Compound, Space group, Case, Theory, Result
monoclinic ordered CuSn0.75Si0.25P2, "C2, no. 5", -, PBEsol, N(E) within ~0.4 eV of EF 0.438 states/eV per atom
tetragonal Ni2CuAl, "I-4m2, no. 119", "(100) surface plane, 3.6 Å thin film", SevenNet-l3i5 (machine-learned potential), specific surface energy 1.90 J m⁻²